gaseous PH2(OH)⁺, doublet, cation of: hydroxyphosphine
functional: ωB97X-D3(BJ)
P-H distance (center to ligand): 1.410 Å
P-O distance: 1.559 Å
H-P-H angle: 111 degrees
smallest H-P-O angle: 105 degrees
largest H-P-O angle: 112 degrees

scission of surface-bound CNH into surface-bound NH and a carbon adatom on Mo(111)
functional: r2SCAN+rVV10//rev-vdW-DF2
remark: not checked against measurements
reaction energy (each species adsorbed separately): -0.48 eV

one Mo atom adsorbed on two Pt monolayers grown pseudomorphically on Ru(0001)
functional: transition-state theory on RPBE with r2SCAN+rVV10's prefactor
remark: not checked against measurements; the adatom is metastable, as it's lower once it enters or rearranges the surface; functionals disagree on its spin; the added element's arrangement is assumed; only a scale, as the barrier is under 3 kT
rate per path of hopping in the easiest direction (250 °C): 1.2e+11 s⁻¹
rate per path of hopping in the easiest direction (400 °C): 2.4e+11 s⁻¹

bare W(110) slab, inhibitor layer of acetylacetone (enol) (bound by Hacac → C5H7O2* + ½ H2), 1.48 nm² supercell
functional: r2SCAN+rVV10
remark: this method missed its lab check on layers' densities and losses; this form may be reached only by further steps
saturation coverage (until sites run out or further molecules gain over 2.0 eV less than the first): 2.7 molecules per nm²

gaseous Hf(NH2)(NMe2), name: amido(dimethylamido)hafnium
functional: binary-encounter-Bethe (BEB) theory on Hartree-Fock orbitals with an ωB97M-V threshold
remark: not checked against measurements; Hartree-Fock's electronic state may differ from DFT's
electron-impact ionization rate coefficient (Maxwellian electrons, kT = 2 eV): 2.4e-15 m³/s
electron-impact ionization rate coefficient (Maxwellian electrons, kT = 3 eV): 1e-14 m³/s
electron-impact ionization rate coefficient (Maxwellian electrons, kT = 5 eV): 3.9e-14 m³/s
electron-impact ionization rate coefficient (Maxwellian electrons, kT = 10 eV): 1.4e-13 m³/s

AsH2(tBu) adsorbed on α-cristobalite SiO2(101) with 4.9 single silanols per nm², molecularly adsorbed at 0.61 per nm²
functional: r2SCAN+rVV10
remark: this method missed its lab check
adsorption energy (negative if bound): -0.54 eV

hydroxylated (-111) facet of monoclinic HfO2 carrying 2.3 terminal OH per nm², 2.3 bridging OH per nm² and 2.3 H2O per nm², etch step *Hf + *OH + HBr(g) → *Hf-Br + H2O(g) (HBr turning OH into H2O), 1.31 nm² surface cell
functional: r2SCAN+rVV10
remark: not checked against measurements
reaction energy (from the separated reactants to the separated products): -0.52 eV
reaction energy (from the separated reactants to the adsorbed products, before desorption): -1.70 eV
desorption energy of the gaseous product: 1.17 eV

first transition state in the aqueous cleavage of the Ge-O bond of GeH2(GeH3)-OH (a cluster model of germanium) by HF, 3 further explicit waters, etchant at 1 mol/L, associative path; at this point: Ge-F forms and 4 H transfers
functional: ωB97M-V/SMD//B3LYP-D4
Ge-O Wiberg bond order (bond to the leaving group): 0.51
intrinsic atomic orbital charge on the central Ge: 0.70 e
intrinsic atomic orbital charge on the leaving O: -0.88 e
Ge-F Wiberg bond order (forming bond): 0.26

gas-phase reaction Ga(OiPr) → Ga + OiPr
functional: ωB97M(2)//PBE0-D3(BJ)
remark: not checked against measurements
bond dissociation enthalpy at 298 K: 409.0 kJ/mol

Ti(N(CH3)2)4 adsorbed on Si-terminated C54-TiSi2(111) precovered with 17.6 Ti per nm², surface cell area 1.82 nm²
functional: optB88-vdW//rev-vdW-DF2
remark: the same calculation in rev-vdW-DF2 missed its lab check on clean surfaces; the program warned about an electronic state; it binds differently on the clean surface
change in adsorption energy from the clean surface (positive if weaker): -1.42 eV

substitutional F at the O site in amorphous InGaZnO4 quenched at 270 K/ps, site: O, original first shell: 3 Zn at 1.89/1.95/2.10 Å + 1 In at 2.17 Å
functional: HISS
remark: a learned potential made the glass; not checked against measurements; one site in one model; includes a lasting rearrangement of the glass
transition level below conduction band (+1/-1): 0.16 eV

amorphous In2O3, O atom (bonded to 4 In; 3.05 Å from the defect) at interstitial H (charge -1; as H on metal; nearest metals In at 1.9 Å, In at 2.0 Å, In at 2.9 Å, In at 3.1 Å and In at 3.1 Å)
functional: DFT (r2SCAN)
remark: such values missed their lab check; a learned potential made the glass; usually not the lowest form at this charge
quadrupole coupling C_Q of ¹⁷O: 2.53 MHz
field-gradient asymmetry η: 0.43

D022 VAl3 [No. 139], Al3Ti-type (D0_22) monocrystal with (100) top facet, current flow in the plane of that facet and normal to [010], zero surface specularity
functional: r2SCAN + a Boltzmann size-effect model
remark: not checked against measurements; its bulk resistivity comes from a calculation that missed its lab check
square-wire resistivity at 295 K (5 nm wide): 136 μΩ cm
square-wire resistivity at 295 K (10 nm wide): 90.1 μΩ cm
square-wire resistivity at 295 K (20 nm wide): 63.6 μΩ cm

a-Al2O3 (7.2 OH/nm²), reaction [C5H7O2]* + Mo(NtBu)2(NMe2)2 → NMe2* + [C5H7O2]Mo(NtBu)2(NMe2)* (Mo(NtBu)2(NMe2)2 = bis(tert-butylimido)bis(dimethylamido)molybdenum) at a full inhibitor layer of acetylacetone (enol) (bound by Hacac + OH* → C5H7O2* + H2O; 3.6 per nm²), less one molecule per cell,, 1.11 nm² supercell
functional: optB88-vdW//r2SCAN+rVV10
remark: not checked against measurements; a lower path may exist; crowded by its periodic images; one patch of a glass that a learned potential made; the slab has a lower form
activation barrier (from the adsorbed state): 2.74 eV

amorphous Si44N62H26 (a model of SiN:H at 20 at.% H concentration), one CH4 molecule, most favorable site in one cell, center to nearest glass atom 3.08 Å before insertion, shortest contact after insertion 2.53 Å for H–H
functional: PBE0-D3(BJ) on r2SCAN+rVV10 geometries
remark: not checked against measurements; the glass is a bond-switching model
solution energy (from the free gas, negative if bound): -0.43 eV

Si_3≡Si• + F near the Al2O3/Si(001) interface, depth 0.6 Å in the Si, lower (001) face against Al2O3, interface 2
functional: hybrid DFT (HSE06)
remark: one site in one model
net spin moment (charge state 0): 0.00 μB
length of the F atom's shortest bond, to Si (charge state 0): 1.62 Å
intrinsic atomic orbital (IAO) charge of the F atom (charge state 0): -0.53 e

Al(111) (clean surface), Al atom (bonded to 2 C and Cl) of intact adsorbed AlMe2Cl, θ = 0.91 nm⁻²
functional: PBEsol ΔSCF on r2SCAN+rVV10 geometries
remark: its lab check passed, but had no case like this
core-level Al 2p3/2 binding energy (from the Fermi level, calibrated to one measured line): 72.92 eV
core-level Al 2p3/2 binding-energy shift (relative to the substrate's own line): 0.27 eV

NiSi(010) (clean surface, Pnma indexing, b = shortest axis), C atom (in C3H5O; bonded to 3 H and C) of reacted EtCOOH (split into C3H5O (on Ni and Si) and OH (on Si)), θ = 0.89 nm⁻²
functional: r2SCAN on r2SCAN+rVV10 geometries
remark: the thin slab distorts; the surface is metastable, as it has a lower form; other products may be lower
Bader charge of C (ground state): 0.02 e
Bader charge of C (with the core hole, counting its charge): -1.10 e
adsorbate's gain of Bader electrons with the core hole (which overstates the charge transfer): 0.52

reaction Ni(EtCp)2* → Ni(EtCp)* + (EtCp)* on Ni-terminated δ-Ni2Si(100) (axes b < a < c)
functional: r2SCAN+rVV10//rev-vdW-DF2
remark: this method puts whole depositions too far uphill
reaction energy (each species adsorbed separately): -2.76 eV

Mo2C [No. 60], Al diffusion by exchange with a vacancy, substituting for Mo, with an Mo vacancy partner, cell setting a < c < b
functional: RPBE on r2SCAN geometries
remark: the same calculation in r2SCAN missed its lab check
activation energy of diffusion at a fixed vacancy concentration: 2.48 eV

gaseous PH2F, name: fluorophosphine
functional: ωB97X-D3(BJ)
P-H distance (center to ligand): 1.421 Å
P-F distance: 1.611 Å
F-P-H angle: 98 degrees
H-P-H angle: 92 degrees

GaN(0001) covered by 3/4 ML OH + 1/4 ML H2O at Ga atop sites, band of the torsion of OH2 bonded to Ga (mixed with the torsion of OH bonded to Ga; the 3rd highest in wavenumber of 3 such; one mode per cell), cell area 1.0 nm²
functional: r2SCAN+rVV10
remark: the slab has an unscreened polarization field
harmonic wavenumber: 740 cm-1
harmonic wavenumber with D in place of H: 538 cm-1

cubic GaP, C substitutional on P (C_P), atoms exchanged with reservoirs of the pure elements
functional: rev-vdW-DF2 with HSE06 band edges
remark: not checked against measurements
formation energy with Fermi level in mid gap: 1.91 eV
most stable charge with Fermi level in mid gap: -1 e

electron-impact ion-pair formation from gas-phase FeI(CO)4 producing FeI(CO)3⁻ and CO⁺
functional: PBE0-D3(BJ)//ωB97X-D3(BJ)
remark: not checked against measurements; the double hybrid and the other functionals disagree; a ground state's spin is unsure
thermochemical threshold energy at 0 K: 12.37 eV

vacuum-separated ZrO2 (001) slab containing 6 cation planes and constructed from the non-centrosymmetric orthorhombic structure (space group Pca2_1), polar axis: c, cell area: 27 Å², adsorbed H2O: 1 per face, H⁺ moved from positive to negative face: 1
functional: r2SCAN+rVV10
remark: not checked against measurements
spacing between cation layers 1 and 2 (counted from the polarization's positive face): 2.444 Å
spacing between cation layers 2 and 3 (counted from the polarization's positive face): 2.527 Å
spacing between cation layers 3 and 4 (counted from the polarization's positive face): 2.530 Å
spacing between cation layers 4 and 5 (counted from the polarization's positive face): 2.545 Å
spacing between cation layers 5 and 6 (counted from the polarization's positive face): 2.522 Å

tetragonal P42/nmc HfO2 with Dy substituting 6.25% of the cation sites and charge-compensating vacancies on 1.56% of the O sites, zero stress, one Hf30Dy2O63 special quasirandom structure (SQS)
functional: DFT (LDA)
remark: not checked against measurements
shortest edge of the pseudocubic cell: 5.021 Å
middle edge of the pseudocubic cell: 5.032 Å
longest edge of the pseudocubic cell: 5.083 Å

monoclinic (P21/c) ZrO2 with Gd on 12.5% of the cation sites and Ta on 12.5% of the cation sites, stress-free, one quasi-random Zr24Gd4Ta4O64 cell
functional: r2SCAN+rVV10
mean Born effective charge of Gd: 4.01 e
mean Born effective charge of Zr: 5.32 e
mean Born effective charge of Ta: 6.33 e
mean Born effective charge of O: -2.64 e

Cu5Ca [No. 191]
functional: hybrid DFT (HSE06)
remark: not checked against measurements
product ρλ of resistivity and mean free path (constant mean free path, along a): 12.4 ×10⁻¹⁶ Ω m²
product ρλ of resistivity and mean free path (constant mean free path, along c): 6.64 ×10⁻¹⁶ Ω m²
product ρλ of resistivity and mean free path (constant mean free path, averaged over directions): 9.62 ×10⁻¹⁶ Ω m²

TiN [No. 225], (3 1 1) surface plane, 15.3 Å slab, relaxed (1×1) cell, cleaved between planes 0.64 Å apart, N- and Ti-terminated faces, Ti atom 1.15 Å below the topmost atom of the Ti-terminated face
functional: DFT (r2SCAN)
remark: r2SCAN probably overstates the clean faces' magnetism
outward displacement from the bulk site: -0.05 Å
lateral displacement from the bulk site: 0.11 Å
Bader charge: 1.62 e
shortest Ti-N distance: 2.028 Å
atomic magnetic moment: 0.05 μB

Ge(100)-(2×1), with one OH and one H on each dimer, and every OH on the same side of the row, band of the bend of GeH bonded to three Ge (2 modes per cell) at the reacting site before the step O-H* + MoO2Cl2 → O-MoO2Cl* + HCl, 1.3 nm² cell
functional: DFT (PBEsol)
remark: not checked against measurements
infrared intensity (per cell, field normal to the surface): 0.3 km/mol

gas-phase dissociative ionization e⁻ + SiCpMe3 → SiCpMe2⁺ + CH3 + 2 e⁻
functional: ωB97M-V//ωB97X-D3(BJ)
remark: not checked against measurements
thermochemical threshold energy at 0 K: 9.38 eV

CH2NC adsorbed on the Mo/N-terminated (001) surface of β-Mo2N
functional: r2SCAN+rVV10//rev-vdW-DF2
remark: the same calculation in rev-vdW-DF2 missed its lab check; the program warned about an electronic state
formation energy (against CH4(g), NH3(g) and H2(g)): 2.21 eV